r2SCAN meta-GGA run on Nd2N (R-3m) finished: bulk modulus = 61 GPa
r²SCAN+U run on CaMoO3 (Pnma) finished: bulk modulus = 178 GPa
r2SCAN meta-GGA run on ordered ZrGe0.25Si0.75 (P21/m) finished: bulk modulus = 145 GPa
r²SCAN+U run on Li2CuW2O8 (P-1) finished: bulk modulus = 93 GPa
r2SCAN meta-GGA run on ReIr (P-6m2) finished: bulk modulus = 398 GPa
r2SCAN meta-GGA run on Mn6Rh6Ga3Ge (R-3m) finished: bulk modulus = 159 GPa
r2SCAN meta-GGA run on ordered Ga0.75Al0.25N (Cm) finished: bulk modulus = 201 GPa
r2SCAN meta-GGA run on Ca4Al6O12S (I-43m) finished: bulk modulus = 95 GPa
r²SCAN+rVV10 run on Hg2SiTe4 (I-4) finished: bulk modulus = 34 GPa
r2SCAN meta-GGA run on Ba3WN4 (Pbca) finished: bulk modulus = 49 GPa
r2SCAN meta-GGA run on Ca2BiO4 (Pbam) finished: bulk modulus = 112 GPa
r2SCAN meta-GGA run on LaMg2Ga4 (Immm) finished: bulk modulus = 61 GPa
r²SCAN+U run on NiFeNbO4F2 (Pm) finished: bulk modulus = 164 GPa
r2SCAN meta-GGA run on La4Bi2O (I4/mmm) finished: bulk modulus = 63 GPa
r²SCAN+rVV10 run on Sc7Ga2Te2 (Imm2) finished: bulk modulus = 74 GPa
r²SCAN+rVV10 run on LiYbSb (Pnma) finished: bulk modulus = 43 GPa